DFT results

compound & space group & system & method & remark & result & expt. \\
\hline
BeSnP2 & Pna2_1 & - & r2SCAN & - & formation energy per atom -0.3 eV/atom & - \\
Ti2GeO6 & Pbcn & - & r2SCAN & - & average volume per atom 10 Å³ per atom & - \\
AuVS2 & P6_3/mmc & - & r2SCAN & - & formation energy per atom -0.8 eV/atom & - \\
CaNd3Sc4Te8 & R3m & - & r2SCAN & - & CIELAB a* − b* 16 & - \\
Sr4TlPb3 & Im-3m & - & r2SCAN & - & ωp,mid/ωp,max (principal values) 1; solar absorptance αs (flat surface) 29 %; visible light transmittance of a film 10 nm thick 58 %; plasmonic quality factor −ε1/ε2 at 800 nm 1.76; 800 nm reflectivity 80 %; reflectance contrast between polarisations at 800 nm 0 points & - \\
quaternary Heusler TiFeCoAl & - & temperature: 300, bands: hse06, carriers: electrons, doping: 19 & strained cells' stresses (r2SCAN) & - & AMSET input longitudinal modulus 406 GPa & - \\
Zr6Re2Os & Cmcm & gap: HSE06, wavelength: 365, period: 100, width: 30, height: 170 & Meep, on r2SCAN & - & wire-grid polarisation extinction ratio for 365 nm light 46.1 dB; WGP transmittance at 365 nm 61 % & - \\
Pt2ThSe4 & I4_1/a & gap: HSE06 & r2SCAN+rVV10 with the gap of HSE06, with independent particles & - & film thickness required to reach an optical density of 3 at 193 nm 51 nm; film n at 193 nm 2.30; extinction coefficient κ of the film at a wavelength of 193 nm 2.05 & - \\
CaLaAgSeS2 & Pnma & (001) surface & r2SCAN & - & surface formation energy 0.5 J m⁻² & - \\
LiMn3Ge2Te6 & R-3m & - & r2SCAN & - & shear modulus G 24 GPa; tensile modulus 60 GPa & - \\
(411)-oriented Th3P4-type Th3Sb4 surface & - & - & r2SCAN & may be polar & surface formation energy 1.0 J m⁻² & - \\
NiAu3O6 & C2/c & temperature: 300, grain: 50 & Boltzmann equation in r2SCAN+U & - & mean relative phonon linewidth at 300 K (BTE, r2SCAN+U) 1.08 %; relative contribution of phonon coherences to the lattice thermal conductivity at 300 K (BTE, r2SCAN+U) 1.01 % & - \\
HfTiTaNb3O8N4 & P21 & - & HSE06 & - & net magnetic moment μ 0.0 μB per atom & - \\
open-framework Si (Si24) & Cmcm & - & r2SCAN & - & mass density 2.25 g/cm3; energy relative to competing phases 48 meV per atom; cohesive energy 4.62 eV/atom & density = 2.163 g/cm³ (Si24); Si (Fd-3m): cohesive energy = 4.63 eV per atom (0 K) \\
Mg5In & Cmcm & - & optB86b-vdW & - & average volume per atom 23 Å³ per atom & - \\
CaSnTe2 & P4/mmm & - & r2SCAN+rVV10 & - & shear modulus G 26 GPa; tensile modulus 66 GPa & - \\